Simulation summary

We ran HSE06-D3(BJ)//r2SCAN+rVV10 on the etch step (*Si)2Si(OH)2 + H2O(g) + H2O(g) → (*Si)Si(OH)3 + *SiH + H2O(g) (H2O breaking the Si-Si back bond, with a second H2O as the proton's relay; once the site has reacted with 1 H2O) on Si0.5Ge0.5(100)-(2×1), with one H on each dimer atom (at the Si that starts bonded to O at 1.64, O at 1.65, Si at 2.36 and Si at 2.36 Å, whose 2.36 Å bond breaks, 1.22 nm² cell) (remark: its k-points omit Γ, so the gap may be too wide; one random arrangement of the alloy) and found that its calculated electronic band gap of the thin slab prior to the step, with surface states included is 2.11 eV, its pre-reaction highest occupied energy level of the slab with respect to vacuum is -5.20 eV, its position of the slab's lowest empty level prior to reaction, with the vacuum level set to zero is -3.09 eV, its calculated electronic gap of the thin slab model at the TS geometry, counting surface states is 1.69 eV, its calculated thin-slab band gap including surface states after the reaction step and removal of any gaseous product is 2.20 eV and its slab HOMO energy vs. vacuum after reaction, with any gas-phase product removed is -5.36 eV.
We ran G0W0 from r2SCAN + r2SCAN relaxation energies on an interstitial molybdenum atom in monoclinic HfO2 in No. 14 (remark: a lower state may be missing; less sure for a partly filled d or f shell; the host's gap may be too narrow; not converged with the cell's size; not checked against measurements) and found that its (-1/-2) defect level above the top of the valence band is 5.45 eV.
We ran r2SCAN+rVV10 on r2SCAN geometries on one impact of a neutral 15 eV Ar atom on reconstructed F-terminated amorphous SiO2 (incident along the normal, aimed at a point 0.1 Å from the highest atom, which is F, on a line that passes 0.10 Å from F 0.8 Å above the top and 1.02 Å from Si 0.4 Å below the top, slab at 0 K) (remark: not checked against measurements; a longer run might end differently; one trajectory, not a mean; a learned potential made the glass) and found that its net reaction energy of the Ar impact, relaxed slab with Ar and all ejecta at rest, against the untouched slab and free projectile is 3.68 eV.
When the gas-phase dissociative ionization e⁻ + MoO(NMe2) → MoO + NMe2⁺ (rearranged) + 2 e⁻ is calculated with CCSD(T)//ωB97X-D3(BJ) (remark: not checked against measurements; some of this molecule's thresholds have a large triples correction), the thermodynamic energy threshold E_thr at 0 K is 9.47 eV.
We ran optB86b-vdW on a bilayer of GaSe-type GaInS2 (S-Ga-In-S from the bottom) on HfSe2 in AbC CbbC stacking (sites lettered from the bottom, anions in capitals, strained to a common lattice) (remark: not checked against measurements; sensitive to the choice of valence shells) and found that its energy relative to AbC AccA stacking is 76.01 meV per unit cell and its interlayer gap Δz between the interfacial atomic planes is 3.670 Å.
We ran LAK on r2SCAN geometries on a Ga atom (bonded to 5 O; 3.67 Å from the defect) at an O vacancy (charge 0; the missing O was bonded to 3 Ga; nearest metals Ga at 1.4 Å, Ga at 1.6 Å, Ga at 2.3 Å, Ga at 3.1 Å and Ga at 3.6 Å) in amorphous Ga2O3 (remark: such values missed their lab check; a learned potential made the glass) and found that its ⁷¹Ga quadrupolar coupling constant C_Q is 9.1 MHz.
When AlCl3 adsorbed on Al-terminated θ-CuAl2(001) precovered with 3.8 (Cp) per nm² (1.83 nm² cell) is calculated with r2SCAN+rVV10//rev-vdW-DF2 (remark: the same calculation in rev-vdW-DF2 missed its lab check on clean surfaces; the surface itself rearranges; the search may have missed a lower arrangement of the layer; the clean surface's cell may differ in width; it binds differently on the clean surface), the adsorption energy relative to that on the clean surface (positive = destabilized) is 0.39 eV.
When an O atom (neighbours In at 2.10 Å (which has 5 O), In at 2.13 Å (4 O), In at 2.19 Å (6 O), In at 2.27 Å (7 O); 2.68 Å from the defect) at an O vacancy holding one H (charge +1; as H on metal; the missing O was bonded to 4 In; nearest metals In at 1.9 Å, In at 2.3 Å, In at 2.6 Å, In at 2.8 Å and In at 3.3 Å) in amorphous indium gallium oxide with an atomic In:Ga ratio of 3:1 is calculated with HSE06 on r2SCAN geometries (remark: such values missed their lab check; a learned potential made the glass), the C_Q(¹⁷O) is 0.98 MHz and the quadrupole asymmetry parameter η is 0.59.
We ran HSE06 + transition-state theory with r2SCAN prefactors on interstitial H in amorphous In-Sn-Zn oxide (In:Sn:Zn = 1:1:1) (150-atom sample no. 2) (remark: a learned potential made the glass; the activation energy is too high, to judge by measurements on In-Ga-Zn oxides) and found that its log10 of the defect diffusion coefficient in cm²/s for charge state +1 at 100 °C is -19.9, its log10 of the defect diffusion coefficient in cm²/s for charge state +1 at 200 °C is -16.3, its log10 of the defect diffusion coefficient in cm²/s for charge state +1 at 300 °C is -13.9 and its log10 of the defect diffusion coefficient in cm²/s for charge state +1 at 400 °C is -12.2.
We ran DFT-r2SCAN on substitutional yttrium on the barium site in rhombohedral BaO3Ti and found that its yttrium Bader net charge at a total defect charge of +1 is 2.27 e.
We ran binary-encounter-Bethe (BEB) theory on G0W0 levels//ωB97X-D3(BJ) on gaseous Ni(MeCp)(allyl) (name: (allyl)(methylcyclopentadienyl)nickel) (remark: not checked against measurements) and found that its ionization rate constant K_iz for Maxwellian electrons at T_e = 2 eV is 1.3e-15 m³/s, its ionization rate constant K_iz for Maxwellian electrons at T_e = 3 eV is 7.8e-15 m³/s, its ionization rate constant K_iz for Maxwellian electrons at T_e = 5 eV is 4.2e-14 m³/s and its ionization rate constant K_iz for Maxwellian electrons at T_e = 10 eV is 2e-13 m³/s.
We ran DFT-r2SCAN on an O atom (bonded to 3 In; 3.08 Å from the defect) at an O vacancy holding one H (charge +1; as H on metal; the missing O was bonded to 4 In; nearest metals In at 2.3 Å, In at 2.4 Å, In at 2.5 Å, In at 2.6 Å and In at 3.5 Å) in amorphous In2O3 (remark: not checked against measurements; a learned potential made the glass; without the cell's charged background, about 0.2 eV higher per unit of positive charge; with the core hole its sign may differ) and found that its ΔE_B(O 1s, initial state) with respect to the pristine-film O average is 0.03 eV and its initial-state O 1s core-level binding energy shift relative to the same atom in the defect-free structure is 0.29 eV.